Simulation summary

4H-zinc sulfide in #186, +3% shear strain between [11-20] and [1-100]
functional: HSE06@PBE
computed lowest direct bandgap: 3.379 eV
experiment: unstrained ZnS (4H, P63mc): band gap 3.85 eV

zirconium nitride in #194, -0.5% uniaxial strain along [0001]
functional: DFT (r2SCAN)
DOS near E_F (about ±0.2 eV): 0.310 states/eV per atom
Fermi-surface average of v_F: 4.820 10⁵ m/s
energy relative to the unstrained structure: 0.472 meV atom⁻¹
longitudinal stress in uniaxial tension (+) or compression (−): -2.439 GPa

Cl3 Cs2 Hf1 I3 in #160
functional: DFT (PBE)
remark: doubtful
electron effective mass m*: 1.82 mₑ

Cd1 Pb1 S1 Se1 in #160, -1% uniaxial strain along [0001]
functional: DFT (PBEsol)
computed band gap: 0.5 eV